DFT results

* Mg2AlCr3S8 [R-3m], (01-12)-oriented surface: r2SCAN ionization energy 5.88 eV
* MgAl2SiN4 [Pmn2_1], (110)-oriented surface: r2SCAN ionization energy 5.06 eV
* MgMnO3 [R-3], (0001) surface: r2SCAN+U ionization energy 5.84 eV
* Ba2Sr(PO4)2 [R-3m], (0001)-oriented surface: r2SCAN ionization energy 4.13 eV
* NaAsS2 [P2_1/c], (010)-oriented surface: r2SCAN+rVV10 ionization energy 5.52 eV
* RbInTe [Pnma], (101)-oriented surface: r2SCAN ionization energy 3.33 eV
* Sr6BiAl(BO3)6 [R-3], (3-2-12) surface: r2SCAN ionization energy 5.27 eV
* BaZrN2 [P4/nmm], (001)-oriented surface: r2SCAN ionization energy 2.20 eV
* NiTeO4 [P2_1/c], (11-1)-oriented surface: r2SCAN+U ionization energy 7.57 eV
* K5Sc3F14 [P4/mnc], (001) surface: r2SCAN ionization energy 6.00 eV
* β-digallium triselenide, (010)-oriented surface: r2SCAN ionization energy 5.67 eV
* chalcopyrite zinc tin arsenide [I-42d], (110)-oriented surface: r2SCAN+rVV10 ionization energy 5.08 eV
* ordered In1.5Ga0.5O3 [Ia-3], (111)-oriented surface: r2SCAN ionization energy 6.41 eV
* Mg2Cr3TiS8 [R-3m], (01-15)-oriented surface: r2SCAN ionization energy 5.13 eV
* NaC6H3O4N2·2H2O [P-1], (010)-oriented surface: r2SCAN ionization energy 6.61 eV
* ordered GaSb0.5P0.5 [I-42d], (110)-oriented surface: r2SCAN+rVV10 ionization energy 5.10 eV
* SiTeS [P2_1/c], (100)-oriented surface: r2SCAN ionization energy 5.88 eV
* Ca2BiO2(AsO4) [Cmc2_1], (010)-oriented surface: r2SCAN+rVV10 ionization energy 7.25 eV
* Sb2TeI [R-3m], (0001)-oriented surface: r2SCAN+rVV10 ionization energy 4.31 eV
* AgFe2AlTe4 [I-42m], (102)-oriented surface: r2SCAN+rVV10 ionization energy 4.99 eV
* Ni2Mn3O8 [C2/m], (100)-oriented surface: r2SCAN+U ionization energy 5.91 eV
* HgSO4·H2O [Pna2_1], (010)-oriented surface: r2SCAN+rVV10 ionization energy 7.37 eV
* BaO3 [Aea2], (010)-oriented surface: r2SCAN ionization energy 4.65 eV
* MgMoN2 [P6_3/mmc], (10-10)-oriented surface: r2SCAN ionization energy 3.37 eV
* In2AlAsS3 [Cm], (010)-oriented surface: r2SCAN+rVV10 ionization energy 5.96 eV
* Mg3VO4 [P2/c], (121)-oriented surface: r2SCAN+U ionization energy 2.50 eV
* CuV4O11 [Cm], (010) surface: r2SCAN ionization energy 7.26 eV
* TiO(SO4) (titanium oxysulfate) [P2_12_12_1], (100)-oriented surface: r2SCAN ionization energy 9.07 eV
* antifluorite rubidium monoxide, (111)-oriented surface: r2SCAN ionization energy 1.69 eV
* CoTeO3 (cobalt tellurite) [Pnma], (001)-oriented surface: r2SCAN ionization energy 5.09 eV
* SrZn(CO3)2 [R-3], (10-14) surface: r2SCAN ionization energy 6.21 eV
* RbLiS [P4/nmm], (001)-oriented surface: r2SCAN ionization energy 2.44 eV